First-principles data

RPBE//r²SCAN+rVV10 gives the reaction O-H* + SiMeCl3 → O-SiMeCl2* + HCl (first ligand exchange) on hydroxylated monoclinic HfO2(-111) surface bearing 2.3 terminal OH and 2.3 bridging OH per nm² (simulation cell of area 1.31 nm²) (remark: r2SCAN+rVV10 missed its lab check on barriers; a lower path may exist) an activation energy measured from the first image of the path of 0.63 eV, a relative energy of the TS (separated reactants = 0) of 1.02 eV, a reverse activation barrier from an intermediate of 1.22 eV and a maximum rise in energy from any state to a later one on the full reaction and desorption profile of 1.02 eV.
TASK on r²SCAN+rVV10 geometries predicts that HfS2 (P-3m1) with P on 5.56% of the S sites (1.7×10²¹ cm⁻³) (ordered uncharged dopants in a bulk layered crystal, r2SCAN+rVV10-optimized lattice of the undoped material, spin-orbit effects ignored) (remark: not checked against measurements) has a distance of the Fermi level below the top of the valence band when as many holes are added to the undoped host's rigid bands of 0.255 eV and a DOS at the Fermi level in the rigid-band approximation (undoped host, same hole density) of 1e+22 per eV per cm³.
r²SCAN+rVV10 predicts that monoclinic (P21/c) ZrO2 with Al on 12.5% of the cation sites and compensating vacancies on 3.12% of the O sites, with the dopants filling adjacent cation planes in turn, normal to the polar phase's a axis (stress-free, Zr28Al4O62 cell) (remark: not checked against measurements; the polar phase is strongly distorted) has a ΔE vs. Pca2_1 of -46.2 meV per formula unit.
r²SCAN+rVV10 predicts that the band of the Mo-O stretch of O bonded to Ga and Mo (mixed with the Ga-O stretch of O bonded to Ga and Mo; one mode per cell) at the reacting site after the step O-H* + MoO2Cl2 → O-MoO2Cl* + HCl on OH-terminated amorphous InGaZnO4 (6.9 OH nm⁻²) (simulation cell of 1.2 nm²) (remark: such values missed their lab check in r2SCAN+rVV10; one small patch, and a learned potential made the glass; the product may have lower forms) has a harmonic vibrational frequency of 842 cm-1.
PBEsol on rescaled r²SCAN geometries gives a free-standing 3.16 nm thick (010) film of hafnium disilicide [No. 63] (atomic layers: 21, termination: Si on Hf (both faces), unrelaxed first interlayer spacing: 2.10 Å, temperature: 300 K, current direction: [001]) (remark: not checked against measurements) a ballistic-limit G/W of 16.8 G₀/nm, a ballistic electrical conductance divided by cross-section area of 0.413 ×10¹⁵ S/m², a Sharvin conductance per unit area relative to the bulk value of 0.980 and a conductivity relative to bulk at the same constant relaxation time of 0.893.
r²SCAN+rVV10 predicts that distorted cubic TaN(100), bare, with adsorbed CF (coverage 0.65 per nm², reacted: split into C (on N and Ta) and F (on Ta), 1 C-F bond opened) (remark: this method missed its lab check; the thin slab distorts; the surface is metastable, as it has a lower form; other products may be lower) has a reactive adsorption energy from the gas (negative if exothermic) of -7.44 eV.
DFT (r2SCAN) predicts that Ar_i in FeSi-type ruthenium monosilicide [No. 198] (remark: the spin is unsure; a lower state may be missing) has an unpaired-spin count for q = +2 of 0.0, an unpaired-spin count for q = +1 of 1 and a μ_Ar in the PAW sphere at defect charge state q = +1 of 0.00 μ_B.
PBEsol on HSE06 geometries predicts that Cl on O's site next to N on O's site in monoclinic ZrO2 [P21/c] (charge -1, spin 1/2, on the O site with 4 Zr at a mean 2.21 Å and the O site with 3 Zr at a mean 2.09 Å, about C1 symmetry, nucleus: Zr with 7 O at 2.04 to 2.31 Å, 3.27 Å from the atom with the most spin) (remark: hardly checked against measurements for such a metal; the orbital term is left out, and may be large; the isotropic part lacks core polarization) has a ⁹¹Zr dipolar hyperfine term T (A∥ = a_iso + 2T) of -0.94 MHz.
B3LYP-D4/C-PCM with no outer waters predicts that aqueous [Mn(C2O4)2(H2O)2]²⁻ (distorted octahedral, sextet, ligand bound by 4 carboxyl O; ligand, in any protonation state: oxalate) has a d(O–H) of the most positively charged hydrogen of 0.971 Å, a zero-point energy of 259.2 kJ/mol and a manganese coordination number (CN) of 6.
optB88-vdW//rev-vdW-DF2 predicts that the H-transfer step from adsorbed CH2CH2I to the Pt(111) surface, CH2CH2I* → CH2CHI* + H* (remark: the same calculation in rev-vdW-DF2 missed its lab check) has an energy barrier for the surface reaction from the adsorbed initial state of 1.08 eV.
DFT (LDA) predicts that polar orthorhombic (Pca21) Hf0.5Zr0.5O2 (clamped to the polar phase's (101) plane at +1% biaxial strain, in its own lowest orientation, one quasi-random Hf16Zr16O64 cell) (remark: not checked against measurements) has a film energy relative to the polar orthorhombic phase (Pca2_1) film of 0.3 meV per formula unit.
transition-state theory with Eckart tunneling on ωB97M-V//ωB97X-D3(BJ) predicts that the gas-phase ligand-exchange reaction ReF6 + AlH3 → ReHF5 + AlH2F (remark: not checked against measurements; overstated, as the saddle lies below the reactants; strong spin-orbit coupling is left out) has a log10(k_∞/k_coll) at 100 °C of -4.1, a log10(k_∞/k_coll) at 200 °C of -4.1, a log10(k_∞/k_coll) at 300 °C of -4.1 and a log10(k_∞/k_coll) at 400 °C of -4.1.
PBEsol on r²SCAN geometries gives interstitial H (1.0 Å outside the electrode's outer plane against the amorphous HfO2; nearest its centre are H at 0.0 Å, N at 1.0 Å and O at 2.2 Å) in a stack of a-HfO2/a-SiO2 capacitor with TiN(001) top and bottom electrodes and an extra 1.7 O atoms per nm² (remark: atoms' shifts narrowly missed their lab check; one small model of the interface; the stack has a lower, rebuilt form) a defect-induced O 1s BE shift in the initial-state approximation (one atom, 2.7 Å from the defect center) of 0.07 eV, a change in N 1s binding energy on introducing the defect (initial-state model, 2-atom average at 3.1 Å from the defect centre) of 0.00 eV, a change in Hf 4f binding energy on introducing the defect (initial-state model, 3-atom average at 3.1 Å from the defect centre) of 0.07 eV, a defect-induced Ti 2p BE shift in the initial-state approximation (one atom, 3.1 Å from the defect center) of 0.20 eV and a defect-induced Hf 4f BE shift in the initial-state approximation (one atom, 3.2 Å from the defect center) of 0.05 eV.
r²SCAN on HSE06 geometries predicts that Li on Al's site next to Ti on Al's site in wurtzite AlN [P63mc] (charge 0, spin 1/2, about Cs symmetry, nucleus: N with 3 Al at 1.82 to 1.84 Å and 1 Li at 1.94 Å, 3.33 Å from the atom with the most spin, mean of 2 alike) (remark: in a test radical the isotropic part was over 25% off the all-electron value) has an isotropic part of the nitrogen-14 hyperfine tensor of 4.91 MHz and a ¹⁴N anisotropic hyperfine constant b (A∥ = a + 2b) of 2.86 MHz.
HSE06 on r²SCAN geometries predicts that a Ga atom (bonded to 4 O; 2.76 Å from the defect) at an O vacancy (charge +2; the missing O was bonded to 2 In, 1 Ga and 1 Zn; nearest metals In at 2.3 Å, Zn at 2.5 Å, Ga at 2.8 Å, In at 2.8 Å and Ga at 3.0 Å) in a-InGaZnO (In:Ga:Zn = 1:1:2) (remark: such values missed their lab check; a learned potential made the glass) has a nuclear quadrupole coupling constant C_Q of ⁷¹Ga of 18.3 MHz.
ωB97M-V/C-PCM//B3LYP-D4 predicts that the splitting of the W–N bond of WO2(OH)-NHWO2OH (a molecular model of the oxidised surface of tungsten nitride) on reaction with HF in water (3 additional explicit H₂O, etchant at 1 mol L⁻¹, path starting with binding of the new group at the metal center) (remark: this method missed its lab check; in ωB97M-V/SMD it lies below a neighboring minimum, so is no barrier from that side; includes the metal's uptake of water; the metal may hold too few waters; forms with a further bridge, which can be much lower, were left out) has a ΔG(separated reactants → TS2) for W–N bond cleavage with transfer of hydrogen at 25 °C of -63.9 kJ/mol.